| crystal | space group | case | theory | remark | result |
|---|---|---|---|---|---|
| Pd2AuMg | P4/mmm | - | r2SCAN | - | cell volume per atom 15.8 Å³ per atom |
| Li4PdY | F-43m | - | HSE06 | - | cell volume per atom 17.4 Å³ per atom |
| BaSr3Pt4Ni4 | Pmm2 | - | r2SCAN | - | calculated density 10.53 g/cm3; mean nearest-neighbor separation 2.794 Å; cell length a 5.342 Å; b lattice parameter 5.556 Å; c lattice constant 7.522 Å; mean nearest-neighbour (NN) distance of strontium for a coordination number of 16 3.198 Å |
| SnInNaF6 | P312 | - | PBEsol | - | formation energy per atom -2.41 eV/atom |
| Ga2InN2As | P3m1 | ε_biax = +1.2% in the (10-10) plane | r2SCAN | - | near-Fermi-level density of states (DOS, window half-width ≈ 0.2 eV) 0.089 states/eV per atom; energy relative to the unstrained structure 3.172 meV atom⁻¹; mean in-plane stress σ∥ (positive = tensile) 2.531 GPa |
| Au2CuY | I4/mmm | - | r²SCAN+SOC | - | computed band gap Eg 0.00 eV |
| RhSrGe3 | I4mm | at p = 5 GPa | r²SCAN+SOC | - | cell volume per atom 19.1 Å³ per atom |
| HfCu2Zn | P4/mmm | - | PBEsol | - | cell volume per atom 14.7 Å³ per atom |
| Au3RhHf2 | P4mm | uniaxial [110] strain of -1% | LDA | - | near-Fermi-level density of states (DOS, window half-width ≈ 0.2 eV) 0.469 states/eV per atom; energy relative to the unstrained structure 1.599 meV atom⁻¹; applied uniaxial stress (σ > 0 for tension) -2.936 GPa |
| AgCu3Ba2O4 | C2/m | uniaxial [010] strain of -1% | HSE06 | - | computed band gap Eg 2.92 eV |
| AlCuRh2 | Fm-3m | - | r²SCAN+SOC | - | computed band gap Eg 0.00 eV |
| TlHgRhI6 | P312 | - | PBEsol | doubtful | average ε∞ 8.066; n∞ (orientational average) 2.840 |
| Ti3S2Se3Te | P3m1 | +1.8% shear strain between [11-20] and [1-100] | rVV10 | - | lowest optical phonon frequency at Γ (imaginary shown as negative) 22.80 cm^-1 |
| TiCdN2 | R-3m | constrained to the CdHfN2 lattice | HSE06 | - | computed smallest valence-to-conduction band gap at the same k-point 2.044 eV |
| SnCa2SrO | P4/mmm | - | r2SCAN | doubtful: the cell and its end members may not have kept one structure | mixing energy relative to Ca3SnO and Sr3SnO in the Pm-3m structure 26.74 meV atom⁻¹ |
| Al3AgP2Te2 | P-4m2 | - | r2SCAN | - | calculated density 4.166 g/cm3; mean nearest-neighbor separation 2.504 Å; cell length a 4.053 Å; c lattice constant 12.28 Å; mean distance d_avg of the 4 nearest atoms from the P site 2.412 Å |
| Sr4Se2BrCl3 | Cm | - | PBEsol | without LO-TO splitting | highest-frequency Γ mode without LO–TO splitting 193 cm^-1 |
| Mo3Nb2 | R-3m | - | HSE06 | without LO-TO splitting | highest-frequency Γ mode without LO–TO splitting 255 cm^-1 |
| AgInTe2 (silver indium ditelluride) | I-42m | ε_biax = +0.5% in the (110) plane | PBEsol | - | lowest optical phonon frequency at Γ (imaginary shown as negative) 27.89 cm^-1 |
| ScAlN2 | P4/nmm | at 3 GPa | HSE06 | - | cell volume per atom 9.8 Å³ per atom |
| LaBaH5 | C2/c | - | PET-MAD-S 1.6 (machine-learned potential) | - | formation energy per atom -0.57 eV/atom |
| cubic Laves phase Co2Ti | - | ε_biax = +3% in the (110) plane | r2SCAN | - | computed band gap Eg 0.00 eV |
| ZnSnF6 | P312 | - | r2SCAN | - | static dielectric constant 6.1 |
| VTi3O6 | R3 | - | PET-OMat-S (machine-learned potential) | - | cell volume per atom 10.7 Å³ per atom |